α-cristobalite SiO2(101) at a hydroxyl coverage of 4.9 nm⁻² (one OH per silanol Si), reaction Ta-O-H* + GaMe3 → Ta-O-GaMe2* + CH4 (next cycle's ligand exchange; following O-H* + TaCl5 → O-TaCl4* + HCl and then O-TaCl4* + H2O → O-TaCl3(OH)* + HCl and then O-TaCl3(OH)* + H2O → O-TaCl2(OH)2* + HCl and then O-TaCl2(OH)2* + H2O → O-TaCl(OH)3* + HCl and then O-TaCl(OH)3* + H2O → O-Ta(OH)4* + HCl; the grafted Ta is bonded to one O and one OH of the surface), 1.63 nm² supercell by RPBE//r2SCAN+rVV10 (remark: r2SCAN+rVV10 missed its lab check on barriers; other bonds change too) -> activation barrier (from the adsorbed state) 0.74 eV, transition-state energy (relative to the separated reactants) 0.73 eV, reverse barrier (from the adsorbed products) 1.64 eV